Formula; Space group; Theory; Calculated maximum gap around the Fermi energy [eV]; Calculated energy gap between occupied and unoccupied states [eV]
K2Sb2SeTe3; P1; DFT-HSE06; 1.540; 1.540